Within r2SCAN ΔSCF on r2SCAN+rVV10 geometries, a C atom (bonded to 3 H and N; one of 4 alike) of intact adsorbed SiMe2(NMe2)2 on bare NiAl(110) surface (adsorbate coverage of 1.08 per nm²) (remark: not checked against measurements) is found to have an initial-state part of the C 1s shift (relative to C bonded to 3 H and N in gaseous SiMe2(NMe2)2, after adding the adsorbate-free surface's work function) of 2.04 eV.
Within rev-vdW-DF2, the cyclic adsorbate cyclo[CCCH(O)CCHCH] on a Mo(111) slab is found to have a q_ads (Bader) of -2.28 e, an adsorption-induced work function shift Δφ for a surface area of 1.2 nm² per adsorbate of -0.07 eV and a highest adsorbate normal-mode frequency (harmonic approximation) of 3080 cm⁻¹.
A substitutional Zn impurity at the Ga site in hexagonal gallium mononitride was studied in r2SCAN, where its net atomic charge of Zn from Bader analysis, defect charge state -1 equals 1.12 e.
One impact of a neutral 56 eV Ar atom on (0001) face of graphite (perpendicular incidence, nominal impact point 0.1 Å from the midpoint of the top layer's widest interatomic gap, incidence axis 1.32 and 1.36 Å from C atoms in that layer, Ts = 0 K, depth zero at the host's topmost atom and increasing into the bulk) was studied in r2SCAN molecular dynamics (remark: the total energy wasn't well conserved; one trajectory, not a mean), where its E_kin of the projectile at 0.8 fs equals 56.01 eV, its E_kin of the projectile at 4.7 fs equals 55.53 eV, its E_kin of the projectile at 8.7 fs equals 52.06 eV, its E_kin of the projectile at 13 fs equals 38.51 eV, its E_kin of the projectile at 15 fs equals 29.67 eV and its E_kin of the projectile at 20 fs equals 12.55 eV.
Within r2SCAN ΔSCF on r2SCAN+rVV10 geometries, an N atom (bonded to 2 C and Hf, and to Hf of the surface; N-C 1.47 to 1.48 Å, N-Hf 2.30 Å, N-surface Hf 2.45 Å) of intact adsorbed Hf(NMe2)4 on fluorinated monoclinic HfO2(-111) surface (18.3 F/nm²) (adsorbate coverage of 0.76 per nm²) (remark: its lab check passed, but had no case like this; the surface is metastable, as it has a lower form; a bond of the surface opens) is found to have a BE(N 1s) relative to E_vac of the surface prior to adsorption (single-line experimental calibration) of 404.86 eV.
the fourth intermediate in the aqueous cleavage of the Si-N bond of Si(OSiH3)(NH2)2-NHSiH3 (a cluster model of silicon oxynitride) by H3PO4 (3 further explicit waters, etchant at 1 mol/L, associative path; at this point: adduct) was studied in B3LYP-D4/C-PCM, where its Si–N distance to the leaving group equals 1.923 Å.
gaseous ZrO(OH)⁻ (anion of: hydroxooxozirconium) was studied in ωB97M-V//ωB97X-D3(BJ), where its ground-state multiplicity equals 1.
Within r2SCAN on HSE06 geometries, a carbon divacancy (V_C–V_C) in 4H-carborundum (4H polytype, charge -1, spin 1/2, on the quasi-cubic site of C and the quasi-cubic site of C, about C1 symmetry, nucleus: Si with 3 C at 1.88 to 1.89 Å, with the most spin) (remark: the isotropic part lacks core polarization) is found to have an isotropic part of the ²⁹Si hyperfine tensor of -446 MHz and an axial component b of the ²⁹Si hyperfine tensor (A∥ = a + 2b) of -45.3 MHz.
Within r2SCAN+rVV10, tetragonal HfO2:Ca,Nb (P42/nmc, 3.12% Ca and 6.25% Nb relative to all cations) (relaxed lattice parameters and positions (zero stress), one Hf29Nb2CaO64 SQS, no configurational averaging) (remark: the tetragonal cell is distorted, and is tetragonal only on average) is found to have an average QTAIM atomic charge of Nb of 2.87 e, an average QTAIM atomic charge of Hf of 2.74 e, an average QTAIM atomic charge of Ca of 1.59 e and an average QTAIM atomic charge of O of -1.36 e.
An In atom (neighbours O at 2.11, 2.12, 2.18 and 2.47 Å; H at 1.76 Å; nearest metal Zn at 3.30 Å; 1.76 Å from the defect) at an O vacancy holding two H (charge 0; as two H on metals; the missing O was bonded to 1 In, 1 Ga and 2 Zn; nearest metals Ga at 1.9 Å, Zn at 2.2 Å, In at 2.4 Å, Zn at 2.5 Å and Ga at 3.5 Å) in amorphous phase of InGaZnO4 (3 K/ps quench) was studied in r2SCAN (remark: such values missed their lab check, which had only other elements; a learned potential made the glass), where its ¹¹⁵In C_Q equals 401 MHz and its asymmetry ηQ of the quadrupole coupling tensor equals 0.25.
Within PBEsol, a substitutional Au impurity at the Si site in beta-trisilicon tetranitride (defect charge -3, Au relaxes away from the ideal site) is found to have an on-site spring constant k_min of gold in the most compliant direction of 6.3 eV/Å², an on-site IFC of Au (intermediate axis) of 15.1 eV/Å² and a maximum principal value of the onsite force-constant tensor Φii of the gold atom of 30.9 eV/Å².
the dissociation of TaCl4(OH)⁺ into TaCl4 and OH⁺ in the gas phase was studied in ωB97M-V//ωB97X-D3(BJ) (remark: not checked against measurements), where its E_diss at 0 K equals 7.23 eV.
Within rev-vdW-DF2, adsorbed Nb(CH3)3Cl2 + adsorbed H → adsorbed Nb(CH3)2Cl2 + adsorbed CH4 on Si-terminated NbSi2(10-12) (remark: this method puts whole depositions too far uphill; the surface itself rearranges) is found to have a ΔrE for separately adsorbed species of -1.14 eV.
A H–F defect pair (H_i–F_O) in wurtzite beryllium monoxide (lowest formation energy configuration for each q) was studied in HSE06 (remark: not checked against measurements), where its lowest principal elastic dipole moment at charge 0 (positive sign: defect expands the lattice) equals 7.3 eV, its P2 (q = 0), elastic dipole tensor eigenvalue with P1 ≤ P2 ≤ P3 (positive for expansion) equals 9.5 eV and its largest eigenvalue of the defect force-dipole tensor at charge 0 (positive when the defect expands the lattice) equals 16.9 eV.
the second transition state in the aqueous cleavage of the Si-O bond of SiF3-OSiH3 (a cluster model of SiO2) by two HF (3 further explicit waters, etchant at 1 mol/L, its parts already together, associative path; at this point: Si-F forms and 2 H transfers) was studied in ωB97M-V/SMD//B3LYP-D4, where its Si–O(leaving group) Wiberg bond index equals 0.53, its IAO atomic charge at the Si centre equals 2.00 e, its q_IAO(leaving O) equals -0.97 e and its Wiberg bond index of the forming Si–F bond equals 0.29.
a Σ3 asymmetric tilt grain boundary joining (11-1) and (-1-15) planes about a [1-10] tilt axis in CsCl-type IrAl was studied in PBEsol (remark: not checked against measurements), where its excess energy of the grain boundary per unit area equals 0.829 J m-2.